Within r2SCAN, SrSc₄Mg₅ (space group P4/mmm) is found to have a ⟨q_Bader⟩(Sr) of 1.06 e, a ⟨q_Bader⟩(Sc) of 0.86 e and a ⟨q_Bader⟩(Mg) of -0.90 e.
Within r2SCAN, Y₂PtS (space group R3̄m) is found to have an energy width ΔE of the hyperbolic window of 0.00 eV and an interband ε2 averaged over 800–2500 nm of 18.